Computed values

According to MACE-MPA-0 (machine-learned potential), CuZn2GaTe4 (space group I-42m) (-0.8% biaxial strain in the (100) plane) has a cell volume per atom of 29.0 Å³/atom.

At the CAM-B3LYP level, Mg2HfO4 (space group C2/m) shows a theoretical E_g^dir of 8.729 eV.

According to r2SCAN meta-GGA, CaZrB4 (space group P6/mmm) has a bulk resistivity × MFP, c direction of 19.83 10⁻¹⁶ Ω m².

According to DFT-LDA, ordered Mg0.5Zn0.5Se (space group P-4m2) (at 6 GPa) has a cell volume per atom of 22.1 Å³/atom.

According to PET-OMAD-S (machine-learned potential), wurtzite ZnO has a total energy per atom referenced to the zinc-blende (B3) structure of -5.52 meV atom⁻¹.

At the HSE06+D3 level, HfSnS4 (space group P3m1) (+3% uniaxial strain along [1-100]) shows a theoretical E_g^dir of 2.658 eV, a strain-induced change in total energy of 7.948 meV atom⁻¹ and a uniaxial stress (tension positive) of 3.690 GPa.

At the TPSS level, Mg2PtAuSb2 (space group P-4m2) shows an electronic DOS in a window of about ±0.4 eV centered on the Fermi energy of 0.229 states/eV per atom.

At the HISS level, IrIn6 (space group P4/mmm) (at 4 GPa) shows a theoretical bandgap energy of 0.00 eV.